Relaxed structures from a DFT study of Co on Si's site at the Lomer edge dislocation in Si (Fd-3m)

They can include metastable forms and reference structures, such as a clean host or a free molecule. Learned potentials proposed many of the starting structures, and made any amorphous part.

The defect in the dipole's cell (CoSi559, charge -1, net moment 2 μB), relaxed in r2SCAN:
560
Lattice="19.118 -19.3038 -1.9265 19.1181 19.3038 1.9234 0 0 15.3992" pbc="T T T"
Si 19.188 -17.246 -0.002
Si 21.208 -15.865 -0.002
Si 17.377 -15.841 -0.002
Si 15.884 -11.678 -0.002
Si 19.621 -11.738 -0.002
Si 23.465 -11.732 -0.003
Si 12.111 -11.562 -0.007
Si 25.447 -10.369 -0.003
Si 14.036 -10.297 -0.004
Si 17.775 -10.317 -0.002
Si 21.546 -10.345 -0.003
Si 8.272 -6.467 0
Si 12.113 -6.469 -0.001
Si 15.827 -6.305 -0.001
Si 19.535 -6.189 -0.001
Si 23.399 -6.163 -0.002
Si 27.351 -6.036 -0.001
Si 31.274 -6.038 -0.001
Si 10.193 -5.234 -0.001
Si 6.49 -5.017 0
Si 13.897 -5.02 -0.001
Si 17.581 -4.811 -0.002
Si 21.399 -4.799 -0.003
Si 25.292 -4.737 -0.003
Si 33.333 -4.738 -0.002
Si 29.315 -4.576 -0.001
Si 9.006 -1.238 -0.001
Si 11.39 -1.238 -0.001
Si 5.407 -0.76 0
Si 14.992 -0.758 -0.003
Si 1.531 -0.704 -0.001
Si 18.88 -0.69 -0.009
Si 35.889 -0.661 -0.004
Si 22.772 -0.624 -0.02
Si 26.661 -0.579 0.024
Si 31.939 -0.539 -0.004
Si 18.841 -18.589 1.924
Si 17.57 -14.484 1.923
Si 21.388 -14.494 1.923
Si 19.523 -13.106 1.923
Si 23.391 -13.135 1.923
Si 15.816 -12.991 1.923
Si 10.187 -9.013 1.922
Si 14.043 -9.01 1.921
Si 17.779 -8.98 1.923
Si 21.549 -8.953 1.923
Si 25.447 -8.934 1.923
Si 29.312 -8.929 1.923
Si 8.26 -7.741 1.926
Si 12.119 -7.747 1.923
Si 15.888 -7.621 1.922
Si 19.625 -7.559 1.922
Si 23.468 -7.568 1.922
Si 27.376 -7.485 1.923
Si 10.196 -3.987 1.924
Si 6.584 -3.715 1.924
Si 13.809 -3.717 1.923
Si 17.4 -3.45 1.92
Si 21.232 -3.42 1.917
Si 25.171 -3.339 1.924
Si 33.457 -3.338 1.922
Si 29.319 -3.125 1.933
Si 8.507 -2.472 1.924
Si 11.886 -2.473 1.924
Si 4.985 -2.094 1.925
Si 15.409 -2.094 1.922
Si 19.211 -2.042 1.916
Si 23.074 -1.998 1.906
Si 35.562 -2.016 1.922
Si 27.083 -1.914 1.933
Si 31.56 -1.894 1.923
Si 7.938 1.899 1.924
Si 12.457 1.897 1.923
Si 3.932 2.025 1.925
Si 16.464 2.024 1.921
Si 20.328 2.057 1.916
Si 24.112 2.061 1.897
Si 34.507 2.102 1.921
Si 27.606 2.477 1.917
Si 30.985 2.479 1.917
Si 10.197 3.111 1.924
Si 6.04 3.344 1.924
Si 14.354 3.343 1.923
Si 18.306 3.438 1.919
Si 22.14 3.459 1.905
Si 25.678 3.714 1.921
Si 32.908 3.723 1.92
Si 29.295 3.991 1.92
Si 8.256 7.483 1.924
Si 12.133 7.482 1.924
Si 16.042 7.569 1.924
Si 19.878 7.569 1.926
Si 23.607 7.638 1.93
Si 27.364 7.741 1.918
Si 10.195 8.925 1.924
Si 14.061 8.932 1.924
Si 17.956 8.961 1.927
Si 21.718 8.995 1.927
Si 25.451 9.02 1.926
Si 29.298 9.008 1.919
Si 23.679 13 1.924
Si 16.108 13.14 1.925
Si 19.973 13.114 1.924
Si 18.108 14.502 1.924
Si 21.925 14.493 1.924
Si 19.191 -17.246 3.849
Si 21.209 -15.864 3.848
Si 17.38 -15.84 3.848
Si 15.886 -11.678 3.849
Si 19.622 -11.738 3.848
Si 23.465 -11.732 3.848
Si 12.118 -11.556 3.849
Si 25.447 -10.37 3.848
Si 14.042 -10.291 3.849
Si 17.777 -10.316 3.849
Si 21.546 -10.345 3.848
Si 8.274 -6.465 3.849
Si 12.113 -6.471 3.849
Si 15.826 -6.306 3.848
Si 19.534 -6.188 3.846
Si 23.397 -6.165 3.848
Si 27.35 -6.038 3.848
Si 10.195 -5.232 3.849
Si 6.49 -5.016 3.849
Si 13.897 -5.021 3.848
Si 17.58 -4.811 3.846
Si 21.399 -4.797 3.843
Si 25.289 -4.739 3.847
Si 33.333 -4.737 3.848
Si 9.005 -1.239 3.849
Si 11.388 -1.24 3.849
Si 5.408 -0.761 3.85
Si 14.985 -0.762 3.848
Si 1.534 -0.704 3.85
Si 18.86 -0.705 3.847
Si 22.733 -0.665 3.845
Si 35.895 -0.662 3.847
Si 26.665 -0.551 3.846
Si 31.951 -0.541 3.847
Si 7.545 0.548 3.849
Si 12.848 0.547 3.849
Si 3.599 0.671 3.85
Si 16.794 0.671 3.847
Si 20.67 0.717 3.844
Si 24.536 0.773 3.848
Si 34.086 0.769 3.847
Si 28.11 1.247 3.844
Si 30.492 1.249 3.846
Si 10.196 4.572 3.849
Si 6.167 4.742 3.849
Si 14.225 4.74 3.849
Si 18.12 4.807 3.846
Si 21.935 4.809 3.838
Si 25.601 5.02 3.844
Si 33.006 5.025 3.846
Si 29.302 5.238 3.846
Si 8.231 6.035 3.849
Si 12.16 6.034 3.849
Si 16.118 6.166 3.848
Si 19.984 6.195 3.846
Si 23.677 6.314 3.848
Si 27.381 6.472 3.847
Si 31.222 6.473 3.847
Si 14.059 10.368 3.849
Si 23.611 11.688 3.849
Si 12.133 11.817 3.85
Si 18.286 15.874 3.848
Si 22.114 15.85 3.848
Si 20.304 17.256 3.848
Si 31.277 -6.043 3.851
Si 29.319 -4.583 3.852
Si 21.72 10.329 3.851
Si 25.455 10.302 3.851
Si 17.954 10.351 3.851
Si 16.036 11.737 3.851
Si 19.875 11.749 3.851
Si 18.841 -18.59 5.774
Si 17.57 -14.484 5.774
Si 21.388 -14.494 5.773
Si 19.523 -13.106 5.773
Si 23.391 -13.135 5.773
Si 15.816 -12.991 5.775
Si 10.188 -9.013 5.777
Si 14.044 -9.009 5.776
Si 17.781 -8.978 5.774
Si 21.548 -8.954 5.773
Si 25.447 -8.935 5.773
Si 29.313 -8.93 5.773
Si 8.261 -7.74 5.773
Si 12.12 -7.746 5.776
Si 15.889 -7.619 5.775
Si 19.627 -7.555 5.773
Si 23.467 -7.568 5.773
Si 27.376 -7.486 5.773
Si 10.195 -3.987 5.775
Si 6.583 -3.715 5.774
Si 13.807 -3.718 5.774
Si 17.394 -3.456 5.773
Si 21.221 -3.433 5.773
Si 25.165 -3.342 5.772
Si 33.458 -3.339 5.773
Si 29.311 -3.116 5.773
Si 8.507 -2.472 5.774
Si 11.885 -2.474 5.775
Si 4.985 -2.094 5.775
Si 15.406 -2.096 5.773
Si 19.204 -2.049 5.773
Si 23.061 -2.017 5.773
Si 35.563 -2.016 5.772
Si 27.06 -1.894 5.773
Si 31.561 -1.893 5.773
Si 7.938 1.898 5.774
Si 12.455 1.897 5.774
Si 3.933 2.025 5.775
Si 16.459 2.023 5.774
Si 20.318 2.055 5.773
Si 24.105 2.093 5.774
Si 34.511 2.103 5.772
Si 27.614 2.478 5.772
Si 30.992 2.48 5.773
Si 10.196 3.111 5.774
Si 6.041 3.344 5.774
Si 14.351 3.343 5.774
Si 18.3 3.439 5.774
Si 22.124 3.465 5.774
Si 25.693 3.725 5.772
Si 32.913 3.725 5.772
Si 29.302 3.993 5.773
Si 8.256 7.483 5.774
Si 12.133 7.481 5.774
Si 16.042 7.568 5.774
Si 19.884 7.56 5.774
Si 23.61 7.625 5.773
Si 27.373 7.747 5.773
Si 10.195 8.924 5.774
Si 14.062 8.931 5.774
Si 17.959 8.956 5.774
Si 21.723 8.989 5.773
Si 25.452 9.014 5.773
Si 29.304 9.013 5.773
Si 23.68 13.002 5.773
Si 16.107 13.141 5.774
Si 19.972 13.117 5.774
Si 18.108 14.504 5.774
Si 21.925 14.494 5.773
Si 19.188 -17.246 7.699
Si 21.208 -15.865 7.698
Si 17.377 -15.841 7.699
Si 15.884 -11.678 7.699
Si 19.62 -11.738 7.699
Si 23.464 -11.732 7.698
Si 12.111 -11.562 7.705
Si 25.446 -10.37 7.698
Si 14.036 -10.296 7.702
Si 17.775 -10.316 7.698
Si 21.545 -10.345 7.698
Si 8.272 -6.467 7.699
Si 12.114 -6.469 7.7
Si 15.828 -6.304 7.7
Si 19.535 -6.187 7.7
Si 23.397 -6.165 7.697
Si 27.351 -6.038 7.697
Si 31.277 -6.043 7.694
Si 10.193 -5.233 7.7
Si 6.49 -5.017 7.699
Si 13.898 -5.019 7.7
Si 17.582 -4.809 7.701
Si 21.4 -4.797 7.703
Si 25.289 -4.739 7.698
Si 33.334 -4.738 7.697
Si 29.319 -4.583 7.693
Si 9.005 -1.239 7.699
Si 11.388 -1.24 7.7
Si 5.408 -0.761 7.7
Si 14.985 -0.761 7.699
Si 1.534 -0.705 7.7
Si 18.86 -0.705 7.7
Si 22.733 -0.665 7.701
Si 35.895 -0.662 7.697
Si 26.665 -0.551 7.699
Si 31.951 -0.541 7.698
Si 7.545 0.548 7.699
Si 12.848 0.547 7.699
Si 3.599 0.671 7.7
Si 16.794 0.671 7.7
Si 20.669 0.716 7.702
Si 24.536 0.773 7.7
Si 34.086 0.769 7.697
Si 28.111 1.247 7.7
Si 30.492 1.249 7.699
Si 10.196 4.572 7.699
Si 6.167 4.742 7.699
Si 14.225 4.74 7.7
Si 18.12 4.807 7.701
Si 21.935 4.809 7.71
Si 25.601 5.02 7.701
Si 33.006 5.025 7.699
Si 29.301 5.238 7.699
Si 8.231 6.035 7.699
Si 12.16 6.034 7.699
Si 16.117 6.166 7.7
Si 19.984 6.195 7.702
Si 23.677 6.314 7.699
Si 27.381 6.472 7.699
Si 31.221 6.473 7.698
Si 21.72 10.329 7.695
Si 25.455 10.302 7.696
Si 14.061 10.364 7.699
Si 17.955 10.351 7.697
Si 16.037 11.737 7.698
Si 19.876 11.749 7.697
Si 23.611 11.689 7.697
Si 12.136 11.812 7.699
Si 22.115 15.85 7.699
Si 18.286 15.874 7.699
Si 20.304 17.256 7.698
Si 18.837 -18.59 9.623
Si 17.565 -14.484 9.624
Si 21.386 -14.494 9.623
Si 19.52 -13.106 9.624
Si 23.39 -13.135 9.623
Si 15.811 -12.991 9.624
Si 10.187 -9.011 9.625
Si 14.044 -9.007 9.624
Si 17.78 -8.98 9.623
Si 21.549 -8.953 9.623
Si 25.447 -8.934 9.622
Si 29.312 -8.929 9.622
Si 8.258 -7.742 9.624
Si 12.119 -7.746 9.624
Si 15.889 -7.62 9.624
Si 19.625 -7.558 9.623
Si 23.468 -7.567 9.623
Si 27.376 -7.485 9.622
Si 10.196 -3.987 9.624
Si 6.584 -3.715 9.624
Si 13.809 -3.716 9.625
Si 17.401 -3.449 9.626
Si 21.232 -3.42 9.629
Si 25.171 -3.339 9.62
Si 33.458 -3.339 9.623
Si 29.319 -3.125 9.613
Si 8.507 -2.472 9.624
Si 11.885 -2.473 9.625
Si 4.984 -2.094 9.625
Si 15.409 -2.093 9.625
Si 19.212 -2.041 9.631
Si 23.073 -1.999 9.639
Si 35.562 -2.017 9.622
Si 27.083 -1.914 9.612
Si 31.561 -1.894 9.622
Si 7.938 1.898 9.624
Si 12.457 1.897 9.625
Si 3.932 2.025 9.625
Si 16.464 2.024 9.626
Si 20.327 2.057 9.631
Si 34.507 2.102 9.623
Si 27.606 2.477 9.628
Si 30.985 2.479 9.628
Si 10.197 3.111 9.625
Si 6.04 3.344 9.624
Si 14.354 3.343 9.625
Si 18.306 3.438 9.628
Si 22.14 3.459 9.643
Si 25.678 3.714 9.623
Si 32.908 3.723 9.624
Si 29.294 3.991 9.625
Si 8.256 7.483 9.624
Si 12.133 7.481 9.625
Si 16.042 7.569 9.625
Si 19.878 7.569 9.622
Si 23.607 7.638 9.616
Si 27.364 7.742 9.628
Si 10.195 8.924 9.624
Si 14.062 8.931 9.625
Si 17.956 8.961 9.621
Si 21.718 8.995 9.619
Si 25.452 9.02 9.62
Si 29.298 9.008 9.626
Si 23.679 13.001 9.623
Si 16.109 13.14 9.624
Si 19.973 13.114 9.623
Si 18.109 14.502 9.624
Si 21.926 14.493 9.623
Si 24.112 2.06 9.651
Si 19.178 -17.244 11.548
Si 21.202 -15.865 11.547
Si 17.362 -15.841 11.548
Si 15.885 -11.677 11.548
Si 19.621 -11.738 11.548
Si 23.465 -11.732 11.547
Si 12.113 -11.557 11.549
Si 25.447 -10.369 11.547
Si 14.039 -10.293 11.548
Si 17.776 -10.316 11.548
Si 21.546 -10.345 11.548
Si 8.272 -6.467 11.549
Si 12.113 -6.469 11.549
Si 15.827 -6.305 11.549
Si 19.535 -6.189 11.547
Si 23.399 -6.163 11.547
Si 27.351 -6.036 11.547
Si 31.274 -6.038 11.547
Si 10.193 -5.233 11.549
Si 6.489 -5.017 11.549
Si 13.897 -5.02 11.549
Si 17.581 -4.811 11.549
Si 21.399 -4.799 11.549
Si 25.292 -4.737 11.547
Si 33.333 -4.738 11.548
Si 29.315 -4.576 11.547
Si 9.006 -1.238 11.549
Si 11.39 -1.238 11.55
Si 5.407 -0.761 11.55
Si 35.889 -0.662 11.547
Si 26.661 -0.579 11.522
Si 31.939 -0.539 11.549
Si 7.544 0.548 11.549
Si 12.853 0.547 11.549
Si 3.598 0.671 11.55
Si 34.077 0.767 11.546
Si 28.091 1.23 11.549
Si 10.196 4.573 11.549
Si 6.166 4.742 11.549
Si 32.999 5.026 11.548
Si 8.231 6.035 11.549
Si 12.161 6.033 11.55
Si 19.982 6.206 11.545
Si 23.661 6.326 11.535
Si 21.721 10.327 11.548
Si 25.453 10.3 11.548
Si 14.059 10.368 11.549
Si 17.954 10.351 11.548
Si 16.037 11.737 11.549
Si 19.876 11.747 11.548
Si 23.61 11.688 11.547
Si 12.133 11.818 11.548
Si 22.114 15.849 11.549
Si 18.286 15.873 11.549
Si 20.304 17.255 11.548
Si 14.992 -0.758 11.55
Si 1.531 -0.704 11.55
Si 18.88 -0.689 11.556
Si 22.773 -0.624 11.565
Si 16.805 0.672 11.551
Si 20.699 0.726 11.562
Si 24.61 0.797 11.615
Si 30.472 1.247 11.551
Si 14.227 4.741 11.55
Si 18.125 4.811 11.553
Si 21.923 4.82 11.569
Si 25.567 5.01 11.552
Si 29.28 5.228 11.556
Si 16.12 6.166 11.55
Si 27.359 6.461 11.553
Si 31.206 6.463 11.554
Si 18.837 -18.59 13.473
Si 17.565 -14.484 13.472
Si 21.386 -14.494 13.472
Si 19.52 -13.106 13.472
Si 23.39 -13.135 13.472
Si 15.811 -12.992 13.472
Si 10.187 -9.012 13.473
Si 14.044 -9.007 13.473
Si 17.78 -8.979 13.473
Si 21.549 -8.952 13.472
Si 25.448 -8.933 13.472
Si 29.312 -8.928 13.472
Si 8.258 -7.742 13.474
Si 12.12 -7.746 13.473
Si 15.889 -7.62 13.473
Si 19.626 -7.557 13.473
Si 23.469 -7.566 13.472
Si 27.376 -7.483 13.472
Si 10.195 -3.987 13.474
Si 6.583 -3.715 13.474
Si 13.809 -3.716 13.474
Si 17.4 -3.452 13.473
Si 21.232 -3.425 13.472
Si 25.17 -3.338 13.472
Si 33.455 -3.339 13.472
Si 29.307 -3.115 13.472
Si 8.507 -2.472 13.474
Si 11.885 -2.474 13.474
Si 4.984 -2.095 13.475
Si 15.41 -2.096 13.473
Si 19.212 -2.047 13.473
Si 23.07 -2.007 13.472
Si 35.561 -2.017 13.472
Si 27.068 -1.894 13.472
Si 31.556 -1.896 13.472
Si 7.939 1.899 13.474
Si 12.468 1.899 13.474
Si 3.928 2.025 13.474
Si 16.497 2.032 13.474
Co 24.126 2.03 13.474
Si 20.438 2.105 13.473
Si 34.483 2.105 13.472
Si 27.488 2.436 13.472
Si 30.939 2.495 13.472
Si 10.201 3.112 13.474
Si 6.039 3.344 13.474
Si 14.371 3.343 13.474
Si 18.356 3.44 13.474
Si 22.314 3.479 13.474
Si 25.518 3.679 13.472
Si 32.878 3.725 13.472
Si 29.2 3.967 13.472
Si 8.256 7.484 13.474
Si 12.133 7.482 13.474
Si 16.041 7.57 13.474
Si 19.879 7.567 13.473
Si 23.607 7.626 13.473
Si 27.364 7.743 13.473
Si 10.195 8.925 13.474
Si 14.061 8.933 13.474
Si 17.957 8.96 13.474
Si 21.721 8.991 13.473
Si 25.447 9.015 13.473
Si 29.298 9.009 13.472
Si 23.679 13 13.473
Si 16.108 13.14 13.474
Si 19.973 13.114 13.473
Si 18.108 14.502 13.474
Si 21.925 14.493 13.473
Si 24.61 0.796 15.332
Si 7.544 0.548 15.399
Si 12.853 0.547 15.398
Si 3.598 0.671 15.399
Si 16.805 0.672 15.395
Si 20.699 0.726 15.384
Si 34.076 0.767 15.397
Si 28.09 1.231 15.394
Si 30.472 1.247 15.393
Si 10.196 4.573 15.398
Si 6.166 4.742 15.398
Si 14.227 4.741 15.398
Si 18.125 4.811 15.394
Si 21.923 4.82 15.378
Si 25.567 5.009 15.392
Si 32.999 5.026 15.395
Si 29.28 5.229 15.388
Si 8.231 6.035 15.398
Si 12.161 6.034 15.398
Si 16.119 6.166 15.398
Si 19.982 6.206 15.402
Si 23.661 6.326 15.41
Si 27.359 6.461 15.392
Si 31.206 6.463 15.39
Si 21.721 10.326 15.398
Si 25.453 10.299 15.398
Si 14.059 10.368 15.399
Si 17.954 10.351 15.399
Si 16.037 11.737 15.399
Si 19.876 11.747 15.399
Si 23.61 11.688 15.398
Si 12.132 11.818 15.399
Si 22.114 15.849 15.398
Si 18.285 15.873 15.399
Si 20.303 17.255 15.398
